## OH-terminated amorphous HfO2 (6.7 OH nm⁻²), O atom (bonded to S, and to Hf of the surface) of intact adsorbed SO2, coverage 0.84 per nm²
r²SCAN on r²SCAN+rVV10 geometries results
remark: one small patch, and a learned potential made the glass
ground-state Bader charge of O: -1.33 e
final-state Bader charge of O, including the core-hole charge: -0.77 e
screening electrons gained by the adsorbate with the core hole (Bader count, which overstates charge transfer): 0.31